Calculated properties

* P2S6ScTl in Fdd2, no. 43: HSE06 theoretical minimum direct energy gap 3.31 eV, theoretical fundamental gap including spin–orbit effects 3.26 eV, theoretical lowest direct bandgap including spin-orbit interaction 3.29 eV